First-principles data

titanium mononitride (Fm-3m, no. 225), vacancy-mediated In diffusion, on N's site, paired with a vacancy of N, rich limits set by the pure elements or spontaneous vacancies, ignoring other compounds by PBEsol on r2SCAN geometries (remark: the same calculation in r2SCAN missed its lab check; an upper bound; diffusion in real samples may be far faster) → activation energy of diffusion with equilibrium vacancies, Ti-rich 3.01 eV, activation energy of diffusion with equilibrium vacancies, N-rich 5.55 eV
titanium disilicide (Cmcm, no. 63), vacancy-mediated Re diffusion, on Ti's site, paired with a vacancy of Ti, axes a < c < b, rich limits set by the pure elements or spontaneous vacancies, ignoring other compounds by DFT-r2SCAN (remark: this method missed its lab check; an upper bound; diffusion in real samples may be far faster) → activation energy of diffusion with equilibrium vacancies, Ti-rich 7.26 eV, activation energy of diffusion with equilibrium vacancies, Si-rich 5.85 eV
nickel monoaluminide (Pm-3m, no. 221), vacancy-mediated Hf diffusion, starting from Hf on Ni's site and a vacancy of Ni, whose lowest pair has Hf moved to Al's site, rich limits set by the pure elements or spontaneous vacancies, ignoring other compounds by PBEsol on r2SCAN geometries (remark: the same calculation in r2SCAN missed its lab check; an upper bound; diffusion in real samples may be far faster) → activation energy of diffusion with equilibrium vacancies, Ni-rich 3.38 eV, activation energy of diffusion with equilibrium vacancies, Al-rich 2.26 eV
rhenium (P6_3/mmc, no. 194), vacancy-mediated Ga diffusion, on Re's site, paired with a vacancy of Re by PBEsol on r2SCAN geometries (remark: the same calculation in r2SCAN missed its lab check on differences between solutes) → intrinsic diffusion activation energy (equilibrium vacancies) 5.02 eV, activation energy of diffusion at a fixed vacancy concentration 1.53 eV
rhodium aluminide (Pm-3m, no. 221), vacancy-mediated Zr diffusion, on Al's site, paired with a vacancy of Al, rich limits set by the pure elements or spontaneous vacancies, ignoring other compounds by DFT-r2SCAN (remark: this method missed its lab check; diffusion in real samples may be far faster) → activation energy of diffusion with equilibrium vacancies, Rh-rich 2.26 eV, activation energy of diffusion with equilibrium vacancies, Al-rich 4.04 eV
RuSi (Pm-3m), Sn migration by the vacancy mechanism, on Si's site, paired with a vacancy of Si, rich limits set by the pure elements or spontaneous vacancies, ignoring other compounds by PBEsol on r2SCAN geometries (remark: the same calculation in r2SCAN missed its lab check; diffusion in real samples may be far faster) → activation energy of diffusion with equilibrium vacancies, Ru-rich 2.23 eV, activation energy of diffusion with equilibrium vacancies, Si-rich 3.15 eV
vanadium mononitride (P-6m2, no. 187), vacancy-mediated Os diffusion, on V's site, paired with a vacancy of V, rich limits set by the pure elements or spontaneous vacancies, ignoring other compounds by optB86b-vdW on r2SCAN geometries (remark: the same calculation in r2SCAN missed its lab check; diffusion in real samples may be far faster) → activation energy of diffusion with equilibrium vacancies, V-rich 7.12 eV, activation energy of diffusion with equilibrium vacancies, N-rich 4.38 eV
hafnium diboride (P6/mmm, no. 191), vacancy-mediated Mo diffusion, on Hf's site, paired with a vacancy of Hf, rich limits set by the pure elements or spontaneous vacancies, ignoring other compounds by optB86b-vdW on r2SCAN geometries (remark: the same calculation in r2SCAN missed its lab check; may not be converged with the cell's size; a lower path may be missing; diffusion in real samples may be far faster) → activation energy of diffusion with equilibrium vacancies, Hf-rich 10.81 eV, activation energy of diffusion with equilibrium vacancies, B-rich 7.69 eV